{"formula": "Ti(OiPr)4 adsorbed on β-Si3N4(0001) with 6.0 F and 6.0 NH per nm²", "case": "coverage 0.67 per nm², intact", "xc": "r2SCAN+rVV10", "distortion energy of the surface on adsorption [eV]": 0.04, "adsorbate distortion energy [eV]": 0.10, "interaction energy of the deformed adsorbate and surface [eV]": -1.22, "E_ads,nl (nonlocal dispersion part of the adsorption energy) [eV]": -0.75}
{"formula": "indium(III) arsenide (InAs)", "sg": "F-43m", "case": "coherent twin boundary on (111), a rotation twin, under 3% tensile strain along the plane's normal, counting the work against that constant stress", "xc": "HSE06 on r2SCAN geometries", "remark": "not checked against measurements", "fault energy per unit area [mJ/m²]": 10.8}
{"formula": "gaseous Mg(OH)(OMe)⁻", "case": "doublet, anion of: hydroxo(methoxo)magnesium", "xc": "ωB97X-D3(BJ)", "minimum Mg–O distance between central atom and ligand [Å]": 1.857, "longest Mg–O distance from the central atom to a ligand [Å]": 1.876, "O-Mg-O bond angle [deg]": 126}
{"formula": "H2O adsorbed on Rh(111) precovered with 6.0 Cl per nm²", "case": "1.01 nm² cell", "xc": "RPBE//rev-vdW-DF2", "remark": "the same calculation in rev-vdW-DF2 missed its lab check on clean surfaces", "adsorption energy E_ads (negative = bound) [eV]": -0.19, "shift in adsorption energy vs. the clean surface (positive if weaker) [eV]": -0.11}